N dangling bond (backed by two Si) near the interface of SiO2 on Si3N4 (model 2), 5.1 Å into the amorphous Si3N4 from interface 1 | HSE06 (remark: one site in one model; this method missed its lab check) | transition level above valence band of amorphous Si3N4 (0/-1): 1.09 eV | transition level below conduction band of amorphous Si3N4 (0/-1): 3.36 eV | transition level above valence band of amorphous SiO2 (0/-1): 3.85 eV | transition level below conduction band of amorphous SiO2 (0/-1): 3.63 eV